Computed values

AuCu$_{7}$Pd$_{4}$ [No. 164]
functional: r²SCAN
ε$_{2}$^inter(3 eV): 9.2
ε$_{2}$^inter(5 eV): 5.5

LaY2ScSb4 [P2/m]
functional: r²SCAN+rVV10
Bader partial charge averaged over La sites: 1.54 e
Bader partial charge averaged over Y sites: 1.73 e
Bader partial charge averaged over Sc sites: 1.62 e
Bader partial charge averaged over Sb sites: -1.66 e

ScPd3In2 [P4/mmm]
functional: r²SCAN
reflectivity (450 nm): 41 %
reflectivity (550 nm): 50 %
reflectivity (633 nm): 53 %
reflectivity (650 nm): 54 %

MoPt7 [I4/mmm]
functional: r²SCAN
total DOS at the Fermi energy calculated with SOC: 1.16 per eV per atom

TiBiS$_{2}$ [No. 166]
functional: r²SCAN
spectral width of the hyperbolic regime: 0.00 eV
mean imaginary dielectric constant ε₂ due to interband transitions at wavelengths of 800 to 2500 nm: 20

V$_{2}$TiGaO$_{6}$ [No. 146]
functional: r²SCAN+U shifted to the HSE06 gap
refractive index for 589 nm light polarised normal to the c axis: 2.96
refractive index n in the crystallographic c direction at λ = 589 nm: 2.75

Li$_{2}$S [No. 62]
functional: r²SCAN
electron effective mass: 0.85 mₑ

Rh$_{2}$Hf$_{2}$SbAs [No. 6]
functional: r²SCAN
enthalpy of formation: -1.05 eV/atom

AgCu$_{3}$Ca$_{2}$Ge$_{4}$ [No. 115]
functional: r²SCAN
real relative permittivity (n² − k²) at 633 nm: -11
imaginary relative permittivity (2nk) at 633 nm: 8.5

Zn$_{2}$Mg$_{3}$Sc$_{3}$ [No. 160]
functional: r²SCAN
ε$_{2}$^inter(3 eV): 11
ε$_{2}$^inter(5 eV): 9.1

1T-TiSe$_{2}$
functional: r²SCAN+rVV10
bulk modulus: 36 GPa

MnPrSi$_{2}$ [No. 63]
functional: r²SCAN
max. spin moment in a sphere (excl. 4f moments): 3.31 μB